* delta-Al₃Pd₂ in P-3m1, No. 164, W atom occupying an Al lattice site (6-fold site), 1 in 18: GGA-PBEsol substitution energy 4.26 eV
* Re₄Si₂Y in P4₂/mnm, No. 136, Ga atom occupying a Si lattice site, 1 in 8: r²SCAN substitution energy 1.15 eV
* WNi6Ga in P4/mmm, In substituting for Ga, 1 in 4: r²SCAN substitution energy 0.93 eV
* Al₄CuMo in I4/mmm, No. 139, Ge atom occupying an Al lattice site, 1 in 16: MACE-MPA-0 (machine-learned potential) substitution energy 0.32 eV
* NaCl-type indium phosphide, As atom occupying a P lattice site, 1 in 27: GGA-PBEsol substitution energy -0.04 eV
* InGa5P3As3 in P3m1, Er substituting for In, 1 in 4: MACE-MPA-0 (machine-learned potential) substitution energy -0.95 eV
* S₃Se₂Te₃Zn₈ in Pm, No. 6, P atom occupying a Se lattice site (site 2 of 2), 1 in 4: r²SCAN substitution energy 1.71 eV
* GaIr₃La₂ in R-3m, No. 166, Ni atom occupying an Ir lattice site, 1 in 12: HSE substitution energy 0.81 eV